Task: estimate the r2SCAN+rVV10 result for a shorted capacitor of tetragonal (P4mm) BaTiO3 (001) between MoO2-ended SrMoO3(001) electrodes (17 cation planes thick, ending in BaO, cubic perovskite SrMoO3 strained to fit the film, abrupt single-domain model, at the interface that the polarization points away from) (remark: not checked against measurements).
Answer: areal density of contacts from the film's Ba to the electrode's Mo 25.4 per nm², shortest length of contacts from the film's Ba to the electrode's Mo 3.51 Å, mean length of contacts from the film's Ba to the electrode's Mo 3.51 Å, areal density of contacts from the film's Ba to the electrode's Sr 6.4 per nm², shortest length of contacts from the film's Ba to the electrode's Sr 4.07 Å and mean length of contacts from the film's Ba to the electrode's Sr 4.07 Å